| compound | symmetry | case | method | remark | result |
|---|---|---|---|---|---|
| amorphous indium zinc oxide (1:3 In:Zn) with one O replaced by Cl | - | fourfold oxygen site, bonds before substitution 1.97, 1.99 and 2.06 Å to Zn and 2.22 Å to In, ε_F at the CBM, ½Cl₂ and ½O₂ as references | HISS | a learned potential made the glass; not checked against measurements; one site in one model | E_form, charge state +1 1.38 eV; E_form, charge state -1 3.96 eV |
| bare (0001) face of ruthenium | - | reaction C4H10O3P* + H2O → BuPO3H2 + OH* at a full inhibitor layer of butylphosphonic acid (bound by BuPO3H2 → PC4H10O3* + ½ H2; 5.7 per nm²), surface cell area 1.57 nm², p = 10 Pa | transition-state theory on r²SCAN+rVV10 | this method missed its lab check on layers' densities and losses; a higher saddle may lie on the way; a lower path may exist; includes a rearrangement of the surface | Arrhenius activation energy at 250 °C, relative to the adsorbed state 1.68 eV; log10 of the pre-exponential factor for the reaction from the adsorbed state in s⁻¹ at 250 °C 13.3; common logarithm of the forward reaction rate coefficient (per second, from the adsorbed state) at 250 °C -2.9 |
| substitutional carbon on the sulfur sublattice of an unsupported 2H-WS₂ monolayer at 4% tensile biaxial strain | - | - | r²SCAN+rVV10 with spin–orbit coupling | such values missed their lab check | acceptor ionization energy (1−/0) 1.00 eV; (1−/0) defect level below the bottom of the conduction band -0.01 eV; ε(0/-1) vs. vacuum -4.67 eV |
| SiO₂ with an amorphous structure | - | reaction Si-O + NH3 → Si-NH2 + H-O of one molecule with one Si-O bond, at one 1.65 Å bond picked for a low transition state and for a low product, with the attacked Si bonded to 4 O, and the leaving O to 2 Si at an angle of 157° to the bond, with the molecule beside it, before it reacts | r²SCAN+rVV10 | a learned potential made the glass | partial charge of the attacked silicon from Bader analysis 3.26 e; Bader charge of the leaving oxygen -1.63 e; Bader charge of the nitrogen from the molecule -1.38 e; transferred-H Bader charge 0.48 e |
| the transition state in the aqueous cleavage of the Si-C bond of Si(OSiH3)3-CH3 (a cluster model of a low-k organosilicate) by H3PO4 | - | 3 further explicit waters, etchant at 1 mol/L, direct path with no adduct; at this point: Si-O forms, Si-C breaks and 2 H transfers | ωB97M-V/SMD//B3LYP-D4 | - | Wiberg bond index (WBI) for the Si-C bond to the departing group 0.47; IAO partial charge of the central Si 1.81 e; IAO charge q(C) of the leaving atom -0.87 e; WBI of the forming Si–O bond 0.47 |
| amorphous InGaZnO₄ with an areal OH density of 6.9 groups/nm² | - | reaction O-Hf(NMe2)3* + H2O → O-Hf(NMe2)2(OH)* + HNMe2 (co-reactant's ligand exchange; following O-H* + Hf(NMe2)4 → O-Hf(NMe2)3* + HNMe2; the grafted Hf is bonded to one O and one OH of the surface), cell cross-section 1.16 nm² parallel to the surface | rev-vdW-DF2//r²SCAN+rVV10 | r2SCAN+rVV10 missed its lab check on barriers; a barrierless path may exist; a higher saddle may lie on the way; one patch of a glass that a learned potential made; other bonds change too; the saddle covers only a later part of the step | activation energy from the start of the reaction path -0.01 eV; E_TS − E(separated reactants) -1.07 eV; reverse activation energy from the adsorbed products 0.55 eV; energetic span of the reaction path, desorption included (largest rise from any state to a later one) 0.74 eV |
| a-Ta₂O₅ slab with 4.7 surface OH per nm² | - | tetrakis(dimethylamido)hafnium adsorbed on a full inhibitor layer of trimethoxy(propyl)silane (bound by Si(nPr)(OMe)3 + H* → SiC5H13O2* + CH4O; 1.6 per nm²), surface cell area 1.27 nm², p = 10 Pa | transition-state theory on rev-vdW-DF2//r²SCAN+rVV10 | not checked against measurements; one patch of a glass that a learned potential made; the slab has a lower form; with estimated vibrations | log10 θ_eq of the intact molecule at 250 °C, neglecting reactions -8.5 |
| one Mo atom on free-standing monolayer 1H-MoSe2 with a vacancy of one Mo and three of its Se neighbours (cut from the upper face) | - | - | r²SCAN+rVV10 | not checked against measurements; a lower path may be missing; leaving the opening costs more | out-of-plane diffusion barrier across the sheet from the top side, from the landing site 1.11 eV; activation energy for passing through the sheet from below, starting from the landing site 1.06 eV |
| gas-phase ion-pair formation e⁻ + Bi(OtBu) → Bi⁻ + OtBu⁺ (rearranged) + e⁻ | - | - | PBE0-D3(BJ)//ωB97X-D3(BJ) | not checked against measurements | minimum energy thermochemically required for the reaction at 0 K 7.03 eV |
| fluorinated (111)-oriented slab of bixbyite Y₂O₃ with 3.1 × 10¹⁴ fluorine atoms per cm² | - | reaction Y* + F* + SiCl4(g) → YCl* + SiFCl3(g) at a top Y atom (originally bonded to 3 O and 3 F), simulation cell with a 1.94 nm² cross-section parallel to the surface | rev-vdW-DF2//r²SCAN+rVV10 | not checked against measurements | energy of reaction for ligand uptake -0.44 eV |
| Si substituting for Sc at the coincidence interface of Al₃Sc(111) with N-terminated TiN(111) | - | interfacial solute density of one atom per 0.87 nm², 1:4 surface cells in coincidence at 0°, TiN side strained by -3.4% and -3.4% | PBEsol | the same calculation in r2SCAN missed its lab check; an idealized interface, with no sites tried inside the TiN; the conductor would break within itself first | solute-induced change in the work of separation per solute atom in the Rice-Wang model, solute on the Al₃Sc side after fracture (negative = embrittling) -0.14 eV |
| aqueous reaction in which HF breaks the Ge-Ge bond of the Ge model cluster GeH₂(OH)-GeH₃ | - | 3 additional explicit water molecules, 1 M etchant, associative mechanism | ωB97M-V/SMD//B3LYP-D4 | this method missed its lab check; ωB97M-V's barriers for Ge and SiGe are far above those from measured etch rates | gas-phase electronic contribution to ΔG‡ at 25 °C 139.6 kJ/mol; solvation part of ΔG_act (continuum model, T = 25 °C) -45.7 kJ/mol; zero-point component ΔE_ZPE of the Gibbs activation energy at 25 °C -0.4 kJ/mol; thermal correction to ΔH‡ at 25 °C (ZPE not included) 0.8 kJ/mol; entropy term (-TΔS) of the free energy barrier at 25 °C 46.6 kJ/mol |
| dissociation AlH(Me-amd)* → AlH* + Me-amd* on the Ni(111) surface | - | Me-amd: N,N'-dimethylacetamidinate | rev-vdW-DF2 | this method puts whole depositions too far uphill | ΔE of reaction with adsorbates at infinite separation 0.28 eV |
| isolated slab with 5 metal-atom layers built from bulk P21/c HfO₂ in the (111) orientation | - | O → 2 F substitution, 2 per 49 Å² on each side | r²SCAN+rVV10 | not checked against measurements | cation interlayer relaxation Δd_1,2 vs. bulk (counted from the surface inward, top and bottom averaged) 0.6 %; cation interlayer relaxation Δd_2,3 vs. bulk (counted from the surface inward, top and bottom averaged) 0.1 % |
| isolated slab with 6 metal-atom layers built from bulk P21/c Hf₀.₅Zr₀.₅O₂ in the (100) orientation | - | Hf and Zr ordered in alternating planes, 1 × (O → NH) per face per 27 Å² surface cell | r²SCAN+rVV10 | not checked against measurements; sensitive to the arrangement of H; the k-mesh can miss a band edge | ionisation potential averaged over the two faces 6.21 eV; mean electron affinity of the two faces 2.02 eV; theoretical band gap (counting any surface states) 4.18 eV |
| Al_6/4H-SiC(0001) with each topmost Si atom capped by one H | - | most stable structure located, not reacted with the substrate | HSE06+D3(BJ)//r²SCAN+rVV10 | the same calculation in r2SCAN+rVV10 missed its lab check; a larger cell may hold a lower, longer shape | cluster binding energy per atom vs. separated adatoms on the surface (positive = bound) 1.59 eV; average binding energy per atom of the supported cluster, free-atom reference (positive = bound) 2.13 eV; splitting energy into 4-atom + 2-atom adsorbed clusters 2.90 eV |
| Li-Al co-doped wurtzite ZnO with 25% Li and 25% Al on the cation sites | - | zero pressure, one Zn₂₄Li₁₂Al₁₂O₄₈ SQS, single-domain state | LDA | the same calculation in r2SCAN+rVV10 missed its lab check | piezo coefficient d33 13.3 pm/V; piezo coefficient d31 -6.2 pm/V; piezo coefficient d15 -12.6 pm/V; d33,f piezo coefficient of a clamped thin film (c-axis direction) 7.50 pm/V |
| germanium | No. 227 | fully relaxed (111)[1̄1̄2] shear deformation | RPBE | the same calculation in r2SCAN missed its lab check; in r2SCAN an instability sets in before the peak | ideal shear strength (ISS) taken as the first peak in true stress 7.27 GPa |
| baddeleyite (zirconium dioxide) | - | V_{O}-V_{O} associate, charge -1, spin 1/2, on the O site with 4 Zr at a mean 2.21 Å and the O site with 4 Zr at a mean 2.21 Å, about Ci symmetry, nucleus: Zr with 5 O at 2.06 to 2.26 Å, with the most spin, mean of 2 alike | PBEsol on HSE06 geometries | hardly checked against measurements for such a metal; the orbital term is left out, and may be large; the isotropic part lacks core polarization | b(⁹¹Zr) (axial hf coupling, A∥ = a + 2b) 7.21 MHz |
| amorphous mixed oxide of indium, gallium and zinc in the atomic proportions 1:1:4 | - | Zn atom (bonded to 4 O; 3.52 Å from the defect) at an O vacancy holding one H (charge +1; as H on metal; the missing O was bonded to 4 Zn; nearest metals Zn at 2.1 Å, Zn at 2.3 Å, Zn at 2.4 Å, Zn at 2.6 Å and Zn at 3.3 Å) | r²SCAN | such values missed their lab check; a learned potential made the glass; includes a lasting rearrangement of the glass | nuclear quadrupole coupling constant C_Q of ⁶⁷Zn 26.3 MHz; η_Q 0.45 |
| an O vacancy with added 2 F near the interface of amorphous Al2O3 on amorphous InGaZnO4 | - | 2.0 Å into the amorphous Al2O3 from interface 1 | HSE06 | one site in one model; a lower structure may be missing; not checked against measurements | DFT reaction energy of passivation against F₂ molecules, E_F at mid-gap in amorphous InGaZnO₄ (negative values exothermic) -5.50 eV; passivation energy, 2 HF in and H₂ out, exothermic < 0, Fermi level at amorphous InGaZnO₄ mid-gap 0.31 eV |
| the reaction CH3C(CH3)N* → CH3C(CH2)N* + H* on Al/Ni-terminated NiAl(110) | - | - | RPBE//rev-vdW-DF2 | - | barrier height from the adsorbed reactant to the transition state 1.04 eV |
| gallium arsenide | No. 216 | Y_Ga at the ISF on the (111) plane, charge state 0 | r²SCAN (VASP) | not checked against measurements | segregation energy at the site closest to the fault plane (negative = bound) -0.199 eV; change in the fault energy per 1% of sites (of the Ga sites, estimated for a dilute random solution) -3.7 mJ/m² |
| amorphous mixed oxide of indium, gallium and zinc in the atomic proportions 2:1:1 | - | O atom (bonded to 2 In and 1 Zn; 3.13 Å from the defect) at an O vacancy holding one H (charge +1; as H on metal; the missing O was bonded to 2 Ga and 1 Zn; nearest metals Ga at 1.8 Å, Zn at 1.9 Å, Ga at 2.6 Å, Ga at 2.7 Å and Ga at 3.7 Å) | LAK on r²SCAN geometries | such values missed their lab check; a learned potential made the glass | ¹⁷O C_Q 3.97 MHz |
| TiN(111), with a full layer of NH in the places of the next N | - | reaction N-H* + MoO2Cl2 → N-MoO2Cl* + HCl (first ligand exchange), cell cross-section 0.93 nm² parallel to the surface | RPBE//r²SCAN+rVV10 | not checked against measurements | reaction energy ΔE, separated reactants → separated products, at the most favorable site found -0.10 eV |
| formation of the ZrCl₂(O₂CH)⁺/Cl⁻ ion pair in electron collisions with free ZrCl₃(O₂CH) molecules | - | - | PBE0-D3(BJ)//ωB97X-D3(BJ) | not checked against measurements | minimum energy thermochemically required for the reaction at 0 K 8.15 eV |
| gas-phase dissociation Mo(NtBu)(NMe2)2⁻ → Mo(NMe2)2 + NtBu⁻ | - | - | ωB97M-V//ωB97X-D3(BJ) | not checked against measurements; the double hybrid and the other functionals disagree | energy of dissociation at 0 K 4.97 eV |
| single C-for-Cu substitution 3.5 Å under the terminating Al plane of θ-CuAl₂(001) | - | C moves off-site on relaxation | BEEF-vdW on rescaled rev-vdW-DF2 geometries | the same calculation in rev-vdW-DF2 missed its lab check on pure metals | substitution energy of C for Cu (C referenced to gas-phase CH₄ minus 2 H₂, Cu to solid Cu) 3.54 eV |
| Co/Si-terminated CoSi(100) with O in a subsurface interstitial position | - | 1.3 × 10¹⁴ O atoms/cm², most stable position down to a depth of 2.15 Å | rev-vdW-DF2 | this method missed its lab check on pure metals; the clean slab may be magnetic | absorption energy (O referenced to gas-phase H₂O − H₂, negative = exothermic) 2.19 eV |
| Al₆Re | No. 63 | Re_{Al}, one of 8 equivalent ..m sites per conventional cell | RPBE + dilute-defect thermodynamics | not checked against measurements | apparent defect formation energy at 300 °C, stoichiometric composition 2.89 eV; apparent activation energy of defect formation at 300 °C for a 0.2 at.% Al excess 4.06 eV; apparent activation energy of defect formation at 300 °C for a 0.2 at.% Re excess 1.05 eV |
| InGaZnO4 (R3m) with Si on 4% of the In sites (4.9×10²⁰ cm⁻³) | - | crystal with Ga and Zn in separate layers, periodic array of neutral dopants, at the undoped r2SCAN lattice, no spin-orbit coupling | LAK on r²SCAN geometries | the same calculation in HSE06 missed its lab check | optical effective mass along the c axis (undoped host, rigid bands, same electron concentration) 0.361 m0; basal-plane (⊥ c) electron conductivity mass of the pristine host under equivalent rigid-band n-type doping 0.358 m0 |
| bare (110) face of tungsten | - | reaction Mo(CO)6 → Mo(CO)5* + CO* at a full inhibitor layer of butyltrihydroxysilane (bound by Si(nBu)(OH)3 → SiC4H11O3* + ½ H2; 5.4 per nm²), less one molecule per cell,, cell footprint 1.48 nm² | r²SCAN+rVV10 | not checked against measurements; from a constrained structure, not a true saddle; the inhibitors move aside, over an unknown barrier; the reference layer relaxed to a lower form | energy of the transition state with respect to the separated reactants 1.04 eV; E_a from the adsorbed state 1.63 eV; shift of the transition-state energy by the inhibitor, inhibited less uninhibited surface, each at its best site 6.64 eV |